DFT results

SrScAs (P4/nmm, no. 129), (100)-oriented surface, 14.9 Å film by DFT-PBEsol => density of states within about 0.2 eV of the Fermi level 0.861 states/eV per atom
InSn2Te3 (P-3m1, no. 164), (11-20)-oriented surface, 8.8 Å film by DFT (LDA) => electron affinity 4.56 eV
SrAuCuSi2 (I-4m2, no. 119) by WC (remark: doubtful: it includes the strain energy of another functional's geometry) => formation energy -0.50 eV/atom
BeTlCl3 (C2/m, no. 12), (110)-oriented surface, 13.6 Å film by vdW-DF2 (remark: doubtful: it includes the strain energy of another functional's geometry) => surface energy 0.19 J/m2
ordered Cd0.8Zn0.2S0.2Te0.8 (C2, no. 5) by DFT-PBEsol => volume 30.9 Å³/atom
Zr2Ni3Sn2 (R3m), (11-20) surface, 10.9 Å film by r²SCAN+rVV10 => density of states within about 0.2 eV of the Fermi level 0.663 states/eV per atom
YO2 (C2/m, no. 12), (010)-oriented surface, 3.7 Å film by LAK => ionization energy 4.80 eV
Hg2Zn5Te7 (R3m), neutral Hg vacancy (site 1 of 2), 42-atom cell, from the pure elements by DFT-r2SCAN => formation energy 1.30 eV